Crystal & Symmetry & Case & Theory & Remark & Result & experimental value \\
\hline
Si adatom on the Si-terminated (0001) surface of R$\bar{3}$m CaSi$_{2}$ & - & unreconstructed surface, lowest-energy termination & RPBE & the same calculation in r2SCAN missed its lab check on pure metals' adatoms; this ideal face wouldn't be stable in equilibrium & migration activation energy 0.88 eV & - \\
GaN & - & Cd$_{\mathrm{Ga}}$ defect, defect charge of -1 & DFT-HSE06 & - & on-site spring constant k$_{min}$ of cadmium in the most compliant direction 13.2 eV/Å²; middle eigenvalue of the on-site force-constant matrix of Cd 13.3 eV/Å²; on-site force constant of Cd along the stiffest direction 13.3 eV/Å² & - \\
bare TiN film surface, (100) orientation & - & reaction AlMe3 → AlMe2* + Me* (dissociative adsorption), periodic surface cell, 1.16 nm² & r2SCAN+rVV10 & this method missed its lab check on barriers; its electronic state is in doubt & activation barrier relative to the adsorbed state 1.56 eV; apparent barrier referenced to separated reactants -0.59 eV; barrier for the reverse reaction 0.01 eV & - \\
the gas-phase reaction SiCl(CH3)3 + SiH3OSiOSiH3 → Si(CH3)3(SiCl(OSiH3)2) & - & second reactant: a molecular model of a twofold Si, which is a silylene; surface modeled: silica & PBE0-D3(BJ)//ωB97X-D3(BJ) & not checked against measurements & enthalpy of reaction at 298 K -147.3 kJ mol⁻¹ & - \\
diamond (C) & - & Cl$_{\mathrm{C}}$ defect, most favourable atomic arrangement for each defect charge & DFT-HSE06 & the spin is unsure & CTL (+1/0) referenced to the valence band edge, cell volume changed hydrostatically by -1.5% 2.730 eV; CTL (+1/0) referenced to the valence band edge, cell volume changed hydrostatically by +1.5% 2.665 eV; charge transition level ε(+1/0) relative to the VBM at -2% biaxial strain in the (001) plane, most favorable defect orientation 2.677 eV; charge transition level ε(+1/0) relative to the VBM at +2% biaxial strain in the (001) plane, most favorable defect orientation 2.367 eV; ε(+1/0) − E$_{VBM}$ for the lowest-energy orientation under [110] uniaxial stress at -1% strain 2.714 eV; ε(+1/0) − E$_{VBM}$ for the lowest-energy orientation under [110] uniaxial stress at +1% strain 2.573 eV & - \\
ZrCl$_{4}$ on an otherwise clean Al(111) surface & - & coverage 0.91 × 10¹⁴ cm⁻², molecular state & rev-vdW-DF2 & the same calculation in r2SCAN+rVV10 missed its lab check & adsorption energy (negative if bound) -1.14 eV & - \\
LaScO$_{3}$ (perovskite) & - & (110) thin film at a biaxial misfit strain of +2%, Pnma symmetry & DD-PBE0 on r2SCAN+rVV10 geometries & not checked against measurements & theoretical energy gap 6.1 eV & - \\
RuAl & Pm-3m & (6 -1 1) surface, unreconstructed, vicinal to Al-ended (100), second lowest-energy edge termination in PBEsol at midway chemical potentials, whose least coordinated atom is Al with 4 neighbours, with 1 more Al atom per period than the crystal and its terraces would have & r2SCAN+rVV10 on rescaled PBEsol geometries & not checked against measurements & work function 3.7 eV & - \\
trimethyl(pyrrolidino)silane adsorbed on amorphous SiO2 with 4.1 OH per nm² & - & coverage 0.69 per nm², reacted: SiC7H18N (with H from the surface, unbound) & HSE06-D3//r2SCAN+rVV10 & the same calculation in r2SCAN+rVV10 missed its lab check; one small patch, and a learned potential made the glass; the surface is metastable, as it has a lower form; other products may be lower & reactive chemisorption energy, gas-phase reference (negative = exothermic) -1.24 eV & - \\
Zn(C$_{2}$H$_{5}$)F on Ir(111) & - & - & detailed balance with unit sticking on optB88-vdW//rev-vdW-DF2 & the same calculation in rev-vdW-DF2 missed its lab check on binding energies; some starts fell apart, so it may be short-lived & log₁₀ of the desorption rate coefficient in s⁻¹ at 200 °C 1.7; log₁₀ of the desorption rate coefficient in s⁻¹ at 300 °C 4.1; log₁₀ of the desorption rate coefficient in s⁻¹ at 400 °C 5.8 & - \\
cubic Al$_{2}$Y & #227 & - & DFT-r2SCAN & not checked against measurements & Sharvin conductance per unit area through the (001) plane 0.421 ×10¹⁵ S/m²; Sharvin conductance per unit area through the (110) plane 0.429 ×10¹⁵ S/m²; Sharvin conductance per unit area through the (111) plane 0.423 ×10¹⁵ S/m²; average Sharvin conductance per unit area over all plane orientations 0.429 ×10¹⁵ S/m² & - \\
low-density amorphous InGaZnO$_{4}$ (5.24 g/cm³) with one O atom replaced by F & - & for E$_{F}$ at the conduction band minimum and ½F$_{2}$ and ½O$_{2}$ reservoirs, at the oxygen site formerly bound to gallium at 1.84 and 1.84 Å and zinc at 2.04 Å & DFT-HSE06 & a learned potential made the glass; not checked against measurements; one site in one model; the ion has left its site, so it's more like an interstitial near a neutral vacancy & E^f (q = -1) 0.55 eV & - \\
amorphous Al$_{2}$O$_{3}$ surface at a coverage of 7.2 OH per nm² & - & C atom (bonded to 3 H and Al; one of 2 alike) of intact adsorbed AlMe2Cl, coverage 0.90 × 10¹⁴ cm⁻² & PBEsol ΔSCF on r2SCAN+rVV10 geometries & not checked against measurements; one small patch, and a learned potential made the glass; the surface is metastable, as it has a lower form; a bond of the surface opens & C 1s core-level shift (CLS) referenced to C coordinated by 3 H and Al in the free AlMe2Cl molecule -1.48 eV & - \\
H_O (one H on an O site) in amorphous In-Ga-Zn oxide with In:Ga:Zn = 2:3:1 & - & defect charge -1, H bridging Zn and In at 1.70 and 1.91 Å respectively, H to nearest O 2.44 Å & DFT-r2SCAN & a learned potential made the glass; this method's wavenumbers just missed their lab check & ω$_{max}$ of H (harmonic) 1302 cm⁻¹; Bader charge on H -0.43 e & - \\
gaseous formaldehyde (HCHO) & - & C atom (bonded to 2 H and O), isolated gas-phase molecule & RPBE ΔSCF on r2SCAN+rVV10 geometries & - & carbon 1s ionisation energy referred to the vacuum level and calibrated against one measured line 294.47 eV; C 1s binding energy shift relative to C bonded to 4 H in gas-phase CH$_{4}$ 3.63 eV & - \\
Al(Me-amd)(CH3) adsorbed on Ru(10-11) & - & Me-amd: N,N'-dimethylacetamidinate & r2SCAN+rVV10//rev-vdW-DF2 & the same calculation in rev-vdW-DF2 missed its lab check & energy of formation from Al(s), CH$_{4}$(g), NH$_{3}$(g) and H$_{2}$(g) 1.09 eV & - \\
beta-N$_{4}$Si$_{3}$ & - & B$_{\mathrm{N}}$ defect, N(2c) site on the threefold axis, neutral, off-center B, defect concentration 1 × 10²⁰ cm⁻³, directionally averaged & r2SCAN + T-matrix and Boltzmann transport & this method missed its lab check; this method makes the pure crystal's conductivity far too high & κ$_{L}$ (300 K, defect mass perturbation only) 202 W/(m·K); lattice thermal conductivity at 300 K with defect scattering from force-constant changes only 131 W/(m·K) & - \\
GaP & - & Ge$_{\mathrm{Ga}}$ defect & DD-RSH-CAM & a lower state may be missing; a charge may not be stable; this method missed its lab check & E(+1/0) - E$_{VBM}$ 2.06 eV; E$_{CBM}$ - E(+1/0) 0.25 eV; E(0/-1) - E$_{VBM}$ 2.26 eV; E$_{CBM}$ - E(0/-1) 0.05 eV & GaP (F-43m): defect level below the conduction band = 201.5 meV (for Ge, donor), defect level above the valence band = 0.265 eV (for Ge, acceptor); GaP (zincblende, F-43m): defect level below the conduction band = 0.204 eV (for Ge, donor, Ga site) \\
InP:Ge (F-43m, N_Ge = 3.1×10²⁰ cm⁻³, 1.56% of P sites) & - & periodically repeated neutral impurity, at the pure host's r2SCAN+rVV10 lattice constants, SOC not included & LAK on r2SCAN geometries & not checked against measurements; its carriers are neither clearly free nor bound; the valence band edge is ill-defined & theoretical average minority-spin in-gap impurity band energy relative to the VBM 0.08 eV; theoretical minority-spin in-gap impurity band minimum (energy above the VBM) 0.04 eV; theoretical minority-spin in-gap impurity band maximum above the valence band edge 0.16 eV; occupation of the minority-spin impurity band in the band gap 67 %; fraction of the minority-spin in-gap impurity band localized on Ge 14 %; weight of the minority-spin in-gap impurity band on the neighbors of Ge 14 % & - \\
a-In–Ga–Zn–O with cation ratio In:Ga:Zn = 1:4:1 & - & H atom (neighbours Ga at 1.60 Å (which has 4 O), Ga at 1.66 Å (4 O); nearest O at 2.27 and 2.30 Å) at interstitial H (charge -1; as H on metal; nearest metals Ga at 1.6 Å, Ga at 1.7 Å, Ga at 2.9 Å, Ga at 3.1 Å and Ga at 3.2 Å) & HSE06 on r2SCAN geometries & such values missed their lab check, which had only other elements; a learned potential made the glass; usually not the lowest form at this charge & ²H quadrupole coupling constant C_Q 0.105 MHz; EFG asymmetry parameter η 0.19 & - \\
CoSi$_{2}$/Al$_{0.67}$Sc$_{0.33}$N/CoSi$_{2}$ stack in short circuit ((0001)-oriented wurtzite film, Si-terminated (111) electrodes) & - & 8 cation planes thick, ordered alloy with zigzag chains of the rarer cation, fluorite-type CoSi2 strained to fit the film, abrupt single-domain model, at the interface that the polarization points away from & r2SCAN+rVV10 & not checked against measurements; an electrode reconstructed & number of contacts per unit area between film N and electrode Si atoms 8.4 per nm²; closest N(film)···Si(electrode) contact 1.79 Å; mean separation of film N and electrode Si atoms in contact across the interface 1.85 Å; number of contacts per unit area between film N and electrode Co atoms 2.4 per nm²; closest N(film)···Co(electrode) contact 2.11 Å; mean separation of film N and electrode Co atoms in contact across the interface 2.13 Å & - \\
cubic MgO & #225 & under [111] uniaxial tensile stress & RPBE & - & σ$_{true}$ at 15% tensile strain 40.6 GPa & - \\
cubic AgInLi$_{2}$ & #216 & r²SCAN geometry & HSE06 + Boltzmann transport with a constant mean free path & the same calculation in r2SCAN missed its lab check & 1/(e·abs(mean R$_{H}$)) at 295 K 9.35 ×10²² cm⁻³; Hall-effect mobility at 295 K per nm of carrier mean free path 0.686 cm²/(V s) & - \\
a parallel bilayer of MoS2 in AbA BcB stacking & - & at -4% biaxial strain, sites lettered from the bottom, anions in capitals & r2SCAN+rVV10 & not checked against measurements & vertical distance between the nearest atomic planes of adjacent layers 3.173 Å; potential step ΔV (upper minus lower vacuum) -41.4 mV; interlayer shear mode (SM) frequency for rigid layers 19.9 cm⁻¹; rigid-layer breathing mode frequency 35.1 cm⁻¹; splitting between the two highest valence bands at K 44 meV; avg. ESP at upper-layer atoms minus avg. ESP at lower-layer atoms -39.5 mV & - \\